## otherwise H-covered 4H-SiC(0001̄), reaction C2H2(g) → C2H2* (addition to dangling bonds; one C atom bonds to each site) at two neighbouring top atoms (bare C and bare C), in-plane supercell area 0.98 nm²
rev-vdW-DF2//r²SCAN+rVV10 results
remark: not checked against measurements
adsorption energy before reaction, E(adsorbed) − E(separated): -0.23 eV
reaction energy relative to the separated reactants: -4.57 eV